Computed values

## PdNa2H4 (I4/mmm)
DFT (r2SCAN) results
pressure derivative of the band gap: -34.1 meV/GPa
calculated ∂E_g/∂(ln V): 0.81 eV
calculated hydrostatic deformation potential of the lowest direct gap (dE/d ln V): -0.10 eV
inverse volume compressibility: 23.6 GPa

## Ca2CoNbO6 (P21/c)
r2SCAN+U results
pressure derivative of the band gap: 10.1 meV/GPa
calculated ∂E_g/∂(ln V): -1.95 eV
calculated hydrostatic deformation potential of the lowest direct gap (dE/d ln V): -2.03 eV
inverse volume compressibility: 193 GPa

## SnMgF6 (Fm-3m)
DFT (r2SCAN) results
pressure derivative of the band gap: 75.7 meV/GPa
calculated ∂E_g/∂(ln V): -6.21 eV
calculated hydrostatic deformation potential of the lowest direct gap (dE/d ln V): -6.21 eV
inverse volume compressibility: 82.1 GPa

## C11H8CdClN3S (P-1)
r2SCAN+rVV10 results
pressure derivative of the band gap: 16.4 meV/GPa
calculated ∂E_g/∂(ln V): -0.24 eV
calculated hydrostatic deformation potential of the lowest direct gap (dE/d ln V): 0.31 eV
inverse volume compressibility: 14.3 GPa